DFT results

DFT-r2SCAN predicts that IrO$_4$Ru (Cmmm, No. 65) (+3% uniaxial strain along [010]) has a maximum first-shell Ru–neighbour separation r$_{max}$ of 1.989 angstrom and an average transverse strain of -0.502 %.
DFT-r2SCAN predicts that Cu$_3$NiRu$_5$ (Imm2, No. 44) (+0.5% biaxial strain in the (001) plane) has a maximum first-shell Ru–neighbour separation r$_{max}$ of 2.694 angstrom and a strain component in the direction normal to (001) of -0.424 %.
DFT-r2SCAN gives Ru$_6$TaTi$_5$ (Cmmm, No. 65) (-2% biaxial strain in the (100) plane) a maximum first-shell Ru–neighbour separation r$_{max}$ of 2.692 angstrom and a strain component in the direction normal to (100) of 1.688 %.
DFT-r2SCAN gives Ge$_2$Ni$_3$Ru$_3$Si$_2$ (Cm, No. 8) (+0.5% biaxial strain in the (010) plane) a maximum first-shell Ru–neighbour separation r$_{max}$ of 3.257 angstrom and a strain component in the direction normal to (010) of -0.492 %.
DFT-r2SCAN gives Rh3Ru5 (P2/m) (at 2 GPa) a maximum first-shell Ru–neighbour separation r$_{max}$ of 2.690 angstrom and a volume strain ε$_V$ of -0.621 %.
DFT-r2SCAN predicts that CrRuV$_6$ (Cmmm, No. 65) (at 10 GPa) has a maximum first-shell Ru–neighbour separation r$_{max}$ of 2.542 angstrom and a volume strain ε$_V$ of -3.973 %.
DFT-PBEsol predicts that Mn$_3$RuTi$_4$ (Pmmm, No. 47) (-0.8% biaxial strain in the (001) plane) has a maximum first-shell Ru–neighbour separation r$_{max}$ of 2.622 angstrom and a strain component in the direction normal to (001) of 0.824 %.
DFT-r2SCAN predicts that AlGaLa$_4$Ru$_4$ (C2, No. 5) (-1.2% biaxial strain in the (100) plane) has a maximum first-shell Ru–neighbour separation r$_{max}$ of 3.241 angstrom and a strain component in the direction normal to (100) of 1.455 %.